Simulation summary

Compound, System, Theory, Remark, "Domain-wall propagation barrier in the absence of the defect, at equal wall area [eV]"
a vacancy of Pb at the 180° domain wall on (110) in tetragonal PbTiO3, "with a and b clamped to SrTiO3, charge -2, defect at (0, 0, 0) of the non-polar parent's cell, one defect per 91 Å² of wall", r2SCAN+rVV10, not checked against measurements, 0.339
Nb_Li at the 180° (11-20) DW in R3c-LiTaO3, "Y-wall geometry, charge state +4, defect at (0.25, 0.25, 0.25) in the paraelectric parent's rhombohedral setting, one defect per 81 Å² of wall area", LDA on r2SCAN+rVV10 geometries, not checked against measurements, 0.126
N-for-O substitution at a (011)-plane 90° domain wall with head-to-tail polarization in the Pca2_1 phase of Hf0.5Zr0.5O2, "a twin that exchanges b and c, by the operation (a,c,b), cations ordered in planes that alternate along a, charge -1, defect at (0.25, 0.75, 0.75) of the non-polar parent's cell, 3-fold O site, one defect per 75 Å² of wall, wall moving with oxygen staying in its cation tetrahedron", r2SCAN on r2SCAN+rVV10 geometries, not checked against measurements, 0.054
C_N at the 180° domain wall parallel to (10-10) in hexagonal wurtzite AlN, "zigzag IDB* held planar during migration, -2% biaxial strain normal to the polar axis, one defect in charge state -1 per 92 Å² of boundary", r2SCAN on r2SCAN+rVV10 geometries, not checked against measurements, 3.798